formula, space group, system, method, remark, result
BaAl(BO3)F2, P-62c, -, DFT-r2SCAN, signs depend on the cell's orientation, piezoelectric strain coefficient (d11) 1.6 pC/N
pseudowollastonite-type BaGeO3, -, -, DFT-r2SCAN, -, highest polar longitudinal frequency 869 cm-1
scheelite-type YVO4, -, T/K = 300, DFT-r2SCAN, -, median free path (heat carriers) 23 nm; median speed (heat carriers) 3.4 km/s; median lifetime (heat carriers) 5.9 ps
Ga5P3Se3, Pmm2, -, DFT-HSE06, -, electronic permittivity 7.78; refractive index 2.79; birefringence 0.010; reflectance below the gap 0.223; electronic polarisability 40.7 Å³ per formula unit
Sm2Pd2Pb, P4/mbm, -, DFT-r2SCAN, -, phonon energy below which half of the resistivity at 77 K lies 8.5 meV
Zn4MnSe5, R3m, -, DFT-r2SCAN, -, highest phonon frequency 255 cm-1; mean phonon frequency 153 cm-1; Debye temperature of the mean phonon frequency 293 K; widest phonon gap 0 cm-1; zero point energy 28.4 meV/atom; isochoric specific heat at 298 K 0.333 J/(g K)
TaVO5, P21/c, holes, DFT-HSE06, -, Seebeck coefficient at 600 K (doping 1e+18 per cm³) 752 μV/K; Seebeck coefficient at 600 K (doping 1e+19 per cm³) 553 μV/K; Seebeck coefficient at 600 K (doping 1e+20 per cm³) 355 μV/K; Seebeck coefficient at 600 K (doping 1e+21 per cm³) 158 μV/K
zinc blende MgTe, -, -, r2SCAN+rVV10 and r2SCAN, -, elastic constant (C11) 49.0 GPa; elastic constant (C12) 33.5 GPa; elastic constant (C44) 18.9 GPa
Cu2MgSiSe3S, Cm, -, DFT-r2SCAN, -, strongest Raman line 264 cm-1; strongest Raman line percent of area 36; strongest Raman line efficiency 2500 ×10⁻⁹ per cm per sr; total Raman efficiency 7100 ×10⁻⁹ per cm per sr; mean electronic permittivity 6.88
K2AgAs, Cmcm, -, r2SCAN+SOC, -, undoped carriers of each sign (900 K) 2e+16 per cm³
InV(PO4)2, C2/m, -, r2SCAN+U, -, "rms displacement at 298 K (P, a) 0.063 Å; rms displacement at 298 K (P, b) 0.061 Å; rms displacement at 298 K (P, c) 0.066 Å; rms displacement at 298 K (O, a) 0.082 Å; rms displacement at 298 K (O, b) 0.084 Å; rms displacement at 298 K (O, c) 0.079 Å"
Mg3Pt2Al, Fd-3m, -, DFT-r2SCAN, -, highest mode slope 5.9 cm-1/GPa; highest mode Gruneisen parameter 1.85; least Gruneisen parameter of modes from 50 cm-1 0.6; bulk modulus 109 GPa
HgBeS2, Pmn21, -, DFT-r2SCAN, without LO-TO splitting, top optical phonon 557 cm⁻¹
Ga2Al2GeO8, C2/m, -, DFT-r2SCAN, -, mean on site force constant (Ga) 291 N/m; mean on site force constant (Al) 448 N/m; mean on site force constant (Ge) 429 N/m; mean on site force constant (O) 287 N/m
triple perovskite Ba3NiNb2O9, -, -, r2SCAN+U, -, compliances at 0 K (S11 + S12) 3.27 1/TPa; compliances at 0 K (S13) -0.96 1/TPa; compliances at 0 K (S33) 4.17 1/TPa
Sr2InRuO6, P21/c, -, r2SCAN and HSE06, -, highest polar longitudinal frequency 739 cm-1
Sr3Si2B6O16, P-1, -, DFT-r2SCAN, -, highest mode slope 5.5 cm-1/GPa; highest mode Gruneisen parameter 0.37; least Gruneisen parameter of modes from 50 cm-1 -0.1; bulk modulus 92 GPa
La3MnAlS7, P63, T/K = 600, DFT-r2SCAN, -, lattice thermal conductivity 1.0 W/(m K); isotopically pure lattice thermal conductivity 1.0 W/(m K); lattice thermal conductivity in 100 nm grains 0.85 W/(m K); lattice thermal diffusivity 0.58 mm²/s; isochoric heat capacity 1.76 MJ/(m³ K); heat capacity weighted anharmonic linewidth percent of frequency 5.4
Mg3Ta2Al18, Fd-3m, -, DFT-r2SCAN, -, rms displacement along one axis at 298 K (Mg) 0.119 Å; rms displacement along one axis at 298 K (Ta) 0.054 Å; rms displacement along one axis at 298 K (Al) 0.091 Å
Li5NbO5, C2/m, -, DFT-r2SCAN, -, strongest infrared line 340 cm-1; strongest infrared line's intensity 1705 km/mol; total infrared intensity 10085 km/mol; highest polar longitudinal frequency 822 cm-1
SrMg2Ga2N4, Cm, T/K = 600, DFT-r2SCAN, -, frequency below which heat is carried in 100 nm grains (50%) 98 cm-1; frequency below which heat is carried in 100 nm grains (90%) 315 cm-1
BaTa4O11, R32, -, DFT-r2SCAN, -, nearest neighbours (Ta–O) 1.95 Å; nearest neighbours (Ba–O) 2.64 Å
BaIn2(P2O7)2, C2/c, at 300 K, DFT-r2SCAN, -, median free path (heat carriers) 7.1 nm; median speed (heat carriers) 2.3 km/s; median lifetime (heat carriers) 2.9 ps
Ag2Ga2Se3S, C2, T/K = 300, DFT-r2SCAN, -, lattice thermal conductivity (a) 0.61 W/(m K); lattice thermal conductivity (b) 0.63 W/(m K); lattice thermal conductivity (c) 0.55 W/(m K)